Crystal, Symmetry, Case, Method, Remark, Electron affinity [eV], experiment
CdMgSe2(11-20) surface, P3m1, film 10.7 angstroms in thickness, DFT (PBEsol), -, 4.1, -
LiSbO2, P4mm, "isolated sheet, 1 ML", DFT-LDA, doubtful, 3.3, -
Pt2Sn2S4TeSe3, -, isolated sheet, HSEsol, doubtful, 4.7, -
CdSn2O3, C2/m, "(100) surface, 4.6 Å film", PBE0@PBE, -, 2.9, -
In2TeSe, -, "P_Te in a sheet, 25% P substitution", PBE+D4, doubtful, 5.3, -
SnPb2SeTe2(10-10) surface, P-3m1, film 11.8 angstroms in thickness, HSE06 hybrid DFT, -, 3.9, -
VNbO5(010) surface, Cm, film 5.5 angstroms in thickness, r²SCAN+D3(BJ)-ATM, -, 4.7, -
Ga3PAs2(010) surface, Imm2, film 6.0 angstroms in thickness, DFT-LDA, -, 5.0, -
β-Si3N4(0001) surface, -, film 5.8 angstroms in thickness, PBEsol+D3(BJ), -, 3.8, Si3N4 (amorphous): electron affinity 2.1 eV
ScAlN2, R3m, "(11-20) surface, 11.5 Å film", rSCAN, -, 2.1, -
Na3As-type Li3P(11-20) surface, -, film 10.6 angstroms in thickness, HSE06@PBE, -, 3.0, -
hexagonal diamond Si(0001) surface, -, H-terminated 15.9 Å slab, WC, -, 3.9, -
MoW2S3Se3, -, isolated sheet, r2SCAN meta-GGA, doubtful, 3.6, -
ilmenite NbLiO3(0001) surface, -, film 18.9 angstroms in thickness, DFT (PBEsol), -, 2.8, NbLiO3 (R3c): electron affinity 1.5 eV
CdMgS2(11-20) surface, P3m1, film 6.2 angstroms in thickness, revPBE+D3, -, 3.6, -
Al2Sc3N5(010) surface, Immm, film 6.6 angstroms in thickness, DFT (PBE), -, 3.1, -